According to r2SCAN+D4, TiSeBr (#11) has a total magnetic moment per atom of 0.0 μB/atom.
At the r²SCAN level, Ca2Au7Al3 (P2/m) shows a total magnetic moment per atom of 0.0 μB/atom.
At the r2SCAN+rVV10 level, RbLiHgTe2 (#119) shows a total magnetic moment per atom of 0.0 μB/atom.
According to r2SCAN+rVV10, Ba2PbCeO6 (#14) has a total magnetic moment per atom of 0.0 μB/atom.
According to r²SCAN, EuIr2P2 (#154) has a total magnetic moment per atom of 0.0 μB/atom.
According to r2SCAN+rVV10, Tl3CuBr6 (P21/c) has a total magnetic moment per atom of 0.0 μB/atom.
According to r²SCAN, Fe14GaGe (Cmmm) has a total magnetic moment per atom of 2.3 μB/atom.
According to HSE, La3GaTe2 (#12) has a total magnetic moment per atom of 0.0 μB/atom.
According to r2SCAN+rVV10, SrPbO2 (P21/m) has a total magnetic moment per atom of 0.0 μB/atom.
At the r2SCAN+U level, YTi2O5 (#31) shows a total magnetic moment per atom of 0.0 μB/atom.
At the r²SCAN level, PbTi2SnO6 (Amm2) shows a total magnetic moment per atom of 0.0 μB/atom.
According to r2SCAN+D4, Al2(C8H22N2)(PO4)2F2 (#2) has a total magnetic moment per atom of 0.0 μB/atom.
According to r²SCAN, Sc2OSe2 (#14) has a total magnetic moment per atom of 0.0 μB/atom.
At the r²SCAN level, W2AlB2 (#127) shows a total magnetic moment per atom of 0.0 μB/atom.
At the r2SCAN+rVV10 level, MgZrN2 (I41/amd) shows a total magnetic moment per atom of 0.0 μB/atom.
At the r²SCAN level, CuGeAsTe (#160) shows a total magnetic moment per atom of 0.0 μB/atom.
At the r2SCAN+rVV10 level, Dy5Ni2In4 (Pbam) (remark: 4f moments left out) shows a total magnetic moment per atom of 0.0 μB/atom.
At the r²SCAN level, CaRhSi2 (#63) shows a total magnetic moment per atom of 0.0 μB/atom.
At the r²SCAN level, AgZnGaTe3 (#8) shows a total magnetic moment per atom of 0.0 μB/atom.
At the PBE0 level, Bi2TiO5 (#36) shows a total magnetic moment per atom of 0.0 μB/atom.
According to r2SCAN+rVV10, ZnSc2S4 thiospinel has a total magnetic moment per atom of 0.0 μB/atom.
According to HSE, TlCuZrTe3 (#63) has a total magnetic moment per atom of 0.0 μB/atom.
At the r²SCAN level, LaRhAuGe2 (#129) shows a total magnetic moment per atom of 0.0 μB/atom.
According to rev-vdW-DF2, Pr5Bi4Te (#87) (remark: 4f moments left out) has a total magnetic moment per atom of 0.0 μB/atom.